DFT results

Within rev-vdW-DF2, the band of the scissor of CH2 bonded to C and N (mixed with the antisymmetric deformation of CH3 bonded to C; one mode per cell) at the reacting site after the step O-H* + SiMe3(NEt2) → O-SiMe2(NEt2)* + CH4 on amorphous SiO2 with a surface OH density of 4.1 nm⁻² (1.5 nm² surface cell) (remark: not checked against measurements; one small patch, and a learned potential made the glass; the product may have lower forms) is found to have an integrated IR absorption intensity per cell, polarised along the surface normal of 0.2 km/mol.